Simulation summary

NbTa₂TiC₄(110) surface (space group P4/mmm, tetragonal), film thickness 4.4 Å
functional: HSE06
E_vac − E_F: 3.33 eV

Nb6Si3S3Te2Se (space group P31m)
functional: LDA
remark: doubtful: it includes the strain energy of another functional's geometry
formation energy referenced to the P3m1 phases of Nb₂SiSTe and Nb₂SiSSe: 0.071 meV/atom

Ti₅Si₃ (space group P6₃/mcm, hexagonal), niobium-for-titanium substitution (8-fold site), 1-in-20 replacement
functional: r2SCAN-L
DOS near E_F (about ±0.4 eV): 0.698 states/eV per atom

HfPtZn (space group Cmcm)
functional: PET-MAD-S 1.6 (machine-learned potential)
enthalpy of formation: -0.92 eV per atom

NiPd₂Pt₂Fe₄, (100) slab, thickness t ≈ 11 Å (ordered-cell indices), Co substitution at the outermost Pd sites
functional: HSE06
DOS near E_F (about ±0.2 eV): 0.331 states/eV per atom
spin polarization near the Fermi level: -44.98 %
largest single-site spin moment (m_max): 3.499 μ_B

ZnCd4S4Se (space group P1)
functional: SevenNet-0+D3(BJ) (machine-learned potential)
G_Hill: 14.82 GPa
Hill Young's modulus E_H: 41.08 GPa
ω_max(Γ) of the simulation cell: 282.3 cm^-1
formation energy referenced to the I4̄ phases of Cd₅S₄Se and Zn₅S₄Se: 3.028 meV/atom
Poisson's ratio (Hill): 0.386
aggregate compressional wave velocity V_P: 4.047 km s⁻¹

Ag4TeO5 (space group I4/m)
functional: PBEsol
B_0: 94 GPa

Zn₂Mg₃CdTe₆ (space group Cm, monoclinic)
functional: SevenNet-l3i5+D3(BJ) (machine-learned potential)
polycrystalline transverse sound velocity: 1.642 km s⁻¹
θ_D^el: 173.8 K

ordered Mg₀.₅Cd₀.₂₅Hg₀.₂₅Se₀.₂₅Te₀.₇₅ (space group Pm, monoclinic)
functional: WC
remark: doubtful: it includes the strain energy of another functional's geometry
formation energy referenced to the Pm phases of Mg₂Cd₂SeTe₃ and Mg₂Hg₂SeTe₃: 0.351 meV/atom

Zn6S2SeTe3 (space group Cm), neutral Se-on-Te antisite (site 2 of 3), 36-atom cell, from the pure elements
functional: vdW-DF-cx
remark: doubtful: it includes the strain energy of another functional's geometry
formation energy: -0.76 eV

cubic AlPt₃, beryllium-for-aluminum substitution, 1-in-8 replacement
functional: r2SCAN-L
remark: doubtful: it includes the strain energy of another functional's geometry
substitutional energy: 1.80 eV

Ir₂TaYSb₂(010) surface (space group Pmn2₁, orthorhombic), film thickness 9.0 Å
functional: LDA
electron affinity: 3.27 eV

Ni₇Si (space group Fm3̄m, cubic), aluminum-for-silicon substitution, 1-in-4 replacement
functional: PBEsol+DMFT
max. long-lived d moment (PM state): 0.257 μ_B
largest unscreened (instantaneous) d-shell local moment: 1.048 μ_B

Bi₂Ti₂Sr₂OF₂ (space group Fmmm, orthorhombic)
functional: HSE12
DOS near E_F (about ±0.4 eV): 0.241 states/eV per atom

Ba₂SiTeS₃ (space group Cc, monoclinic)
functional: r2SCAN
avg. NN distance (S): 2.129 angstrom
avg. NN distance (Te): 2.532 angstrom

ZnCaAsCl (space group R3̄m, rhombohedral), isolated sheet, 1-layer
functional: rVV10
enthalpy of formation: -1.35 eV per atom

AlVLa₃S₇ (space group P6₃, hexagonal), neutral aluminum on the lanthanum site, 24-atom supercell, referenced to the pure elements
functional: PBEsol
remark: not the ground state
formation energy: 4.35 eV

Au₂PdCr (space group P4/mmm, tetragonal), neutral palladium on the chromium site, 32-atom supercell, referenced to the pure elements
functional: PBEsol
formation energy: -0.35 eV

CrLaSe₃ (space group Pnma, orthorhombic)
functional: SOGGA
magnetic moment per atom: 0.60 μB/atom

PbIn₂F₄ (space group I4/mmm, tetragonal), isolated sheet, 3-layer
functional: HSE06
calculated min. direct gap: 2.348 eV

ordered Ta₀.₅Nb₀.₅W (space group F4̄3m, cubic), lead-for-niobium substitution, 1-in-8 replacement
functional: vdW-DF-cx
remark: doubtful: it includes the strain energy of another functional's geometry
substitutional energy: 2.90 eV

Cr₂ZrBa₃O₉ (space group P3̄m1, trigonal), neutral barium-site vacancy (site 1 of 2), 30-atom supercell, referenced to the pure elements
functional: r2SCAN
remark: doubtful
formation energy: 8.21 eV

YGe(100) surface (space group Pnma, orthorhombic), film thickness 3.9 Å
functional: SevenNet-l3i5 (machine-learned potential)
surface energy: 1.25 J/m^2

Mo₃Ta₃C₄ (space group P4mm, tetragonal)
functional: WC
DOS near E_F (about ±0.4 eV): 0.523 states/eV per atom

WTaSe₂Te₂ (space group P3m1, trigonal), sulfur-for-selenium substitution (site 2 of 4), 1-in-12 replacement
functional: MACE-MPA-0 (machine-learned potential)
remark: doubtful: it includes the strain energy of another functional's geometry
substitutional energy: -0.34 eV

Al₆Co (space group P1̄, triclinic)
functional: vdW-DF3-opt2
DOS near E_F (about ±0.4 eV): 0.416 states/eV per atom

SnLaMg(100) surface (space group I4/mmm, tetragonal), film thickness 9.1 Å
functional: r2SCAN
average nearest-neighbor distance ⟨d_NN⟩: 3.128 angstrom
geometric slab thickness excluding atomic radii: 6.968 angstrom
shortest nearest-neighbor distance: 3.041 angstrom

Al₂In₂N₃P (space group Cmm2, orthorhombic)
functional: PET-OMAD-S (machine-learned potential)
volume: 14.9 Å3/atom

AlTaN₂(112̄0) surface (space group P3m1, trigonal), film thickness 7.8 Å
functional: HSEsol
remark: doubtful: it includes the strain energy of another functional's geometry
surface energy: 1.27 J/m^2

ordered Sn₁.₅Si₁.₅N₄ (space group Pm, monoclinic)
functional: PBEsol+D3
remark: doubtful: it includes the strain energy of another functional's geometry
formation energy referenced to the P63/m phases of Si₃N₄ and Sn₃N₄: 109.7 meV/atom

CdIn2O4 (space group I41/amd), Ru substituting for In, 1 in 8
functional: r2SCAN0
remark: doubtful: the cell isn't fully relaxed
calculated largest E_g near the Fermi energy: 2.036 eV
calculated HOMO-LUMO energy gap ΔE_HL: 2.036 eV
total spin magnetic moment of the cell: 1 μ_B
largest single-site spin moment (m_max): 0.785 μ_B

RhU₂C₂ (space group I4/mmm, tetragonal)
functional: PBEsol
a-axis lattice constant: 3.419 angstrom
c: 12.32 angstrom
mass density: 13.91 g/cm³
average nearest-neighbor distance ⟨d_NN⟩: 2.173 angstrom
shortest nearest-neighbor distance: 2.111 angstrom
experiment: a = 3.464 Å (filled MoSi2 type)